Q: What does r2SCAN+rVV10 give for AuGeTe [P3m1]?
A: The density is 9.82 g/cm³, the energy above the lowest-energy combination of other phases is 86 meV/atom, the cohesive energy of the solid is 3.40 eV atom⁻¹ and the Fermi-level density of states is 0.38 per eV per atom.

Q: What does r2SCAN+rVV10 give for rhombohedral Sb2Se3 [R-3m]?
A: The density is 5.86 g/cm³, the energy above the lowest-energy combination of other phases is 16 meV/atom and the cohesive energy of the solid is 2.99 eV atom⁻¹.
When Sb2Se3 (Pnma) is measured, the cohesive energy is 2.82 eV per atom (heats of formation). When Sb2Se3 (orthorhombic, Pnma) is measured, the density is 5.81 g/cm³ (298 K).

Task: estimate the r²SCAN result for Sc2Se2S [C2/m].
Answer: density 4.02 g/cm³, energy above the lowest-energy combination of other phases 8 meV/atom and cohesive energy of the solid 5.24 eV atom⁻¹

Q: What does r²SCAN give for Bi10Te3 [R-3m]?
A: The density is 8.87 g/cm³, the energy above the lowest-energy combination of other phases is 113 meV/atom, the cohesive energy of the solid is 2.27 eV atom⁻¹ and the Fermi-level density of states is 0.12 per eV per atom.

Task: estimate the r²SCAN result for Co7ZnN2 [Fm-3m].
Answer: density 8.22 g/cm³, energy above the lowest-energy combination of other phases 39 meV/atom, cohesive energy of the solid 4.40 eV atom⁻¹ and Fermi-level density of states 0.54 per eV per atom

Task: estimate the r²SCAN result for La3ZrPd12 [P4/mmm].
Answer: density 10.36 g/cm³, energy above the lowest-energy combination of other phases 5 meV/atom, cohesive energy of the solid 4.99 eV atom⁻¹ and Fermi-level density of states 0.21 per eV per atom

Task: estimate the r2SCAN+U result for Mn3WO6 [R-3].
Answer: density 6.18 g/cm³ and energy above the lowest-energy combination of other phases 14 meV/atom

Q: What does r²SCAN give for BaY4Si5O17 [P21/m]?
A: The density is 4.16 g/cm³, the energy above the lowest-energy combination of other phases is 0 meV/atom and the cohesive energy of the solid is 6.81 eV atom⁻¹.

Task: estimate the r²SCAN result for CdRuO4 [P2/c].
Answer: density 6.24 g/cm³, energy above the lowest-energy combination of other phases 77 meV/atom and cohesive energy of the solid 4.16 eV atom⁻¹

Task: estimate the r²SCAN result for Hf3ZrN [Pm].
Answer: density 11.36 g/cm³, energy above the lowest-energy combination of other phases 15 meV/atom, cohesive energy of the solid 6.74 eV atom⁻¹ and Fermi-level density of states 0.41 per eV per atom

Q: What does r²SCAN give for Rb2TeO3 [C2/m]?
A: The density is 4.10 g/cm³, the energy above the lowest-energy combination of other phases is 11 meV/atom and the cohesive energy of the solid is 3.65 eV atom⁻¹.

Q: What does r2SCAN+U give for rutile FeF2 [P42/mnm]?
A: The density is 4.24 g/cm³ and the energy above the lowest-energy combination of other phases is -193 meV/atom.
In the lab, it shows a density of 4.28 g/cm³ (rutile).

Q: What does r²SCAN give for Hf8C3N2 [C2/m]?
A: The density is 12.88 g/cm³, the energy above the lowest-energy combination of other phases is 18 meV/atom, the cohesive energy of the solid is 7.61 eV atom⁻¹ and the Fermi-level density of states is 0.37 per eV per atom.

Q: What does r²SCAN give for Li3BiS3 [P-31m]?
A: The density is 3.84 g/cm³, the energy above the lowest-energy combination of other phases is 53 meV/atom and the cohesive energy of the solid is 3.35 eV atom⁻¹.

Q: What does r2SCAN+rVV10 give for Li3Ag2 [P4/mmm]?
A: The density is 4.87 g/cm³, the energy above the lowest-energy combination of other phases is 22 meV/atom, the cohesive energy of the solid is 2.34 eV atom⁻¹ and the Fermi-level density of states is 0.32 per eV per atom.

Task: estimate the r2SCAN+rVV10 result for Ga2Se5 [I4/m].
Answer: density 5.21 g/cm³, energy above the lowest-energy combination of other phases 39 meV/atom and cohesive energy of the solid 3.25 eV atom⁻¹